B-for-Si substitution in the near-interface region of SiO2 on polar-oriented 4H-SiC, 1.5 Å into the amorphous SiO2 from interface 2, the C face, (000-1), of 4H-SiC against SiO2, at a site bonded to 1 C + 3 O; HSE (remark: one site in one model; this method missed its lab check; includes rebonding); mass-weighted displacement ΔQ between the charge states (+1/0) 5.4 amu^½ Å
O-vacancy defect near the HfO2(100) (orthorhombic)/SiO2 (amorphous) interface, 1.8 Å from interface 2 on the orthorhombic HfO2 side, site coordinated by 3 Hf; HSE (remark: one site in one model; not converged with the cell's size; this method missed its lab check; includes rebonding); mass-weighted displacement ΔQ between the charge states (0/-2) 9.6 amu^½ Å
interstitial O near the Ge(001)/HfO2 interface, 0.5 Å into the Ge from interface 1, the upper (001) face of Ge against HfO2, bonded to 2 Ge at charge +2, bonded to 1 Ge + 1 Hf at charge -2; HSE (remark: one site in one model; one charge is only metastable; includes a wider rearrangement of the stack; the defect moves or rebonds away from this site; not converged with the cell's size; its depth differs with its charge; this method missed its lab check; includes rebonding); mass-weighted displacement ΔQ between the charge states (0/-1) 29.6 amu^½ Å
GaN, beryllium–vacancy complex (Be_Ga–V_Ga), overall spin moment 1 μB when the defect charge is +1, 0 μB when it is 0, metastable arrangement when it is 0; r²SCAN (remark: the same atoms are lower as another defect); mass-weighted displacement ΔQ between the charge states (+1/0) 1.55 amu^½ Å; largest displacement of an atom between the charge states (+1/0) 0.12 Å